{"compound": "CaSnP2O8", "space_group": "C2/m", "method": "HSE06 hybrid DFT", "remark": "without LO-TO splitting", "highest zone-center phonon [cm-1]": 1239}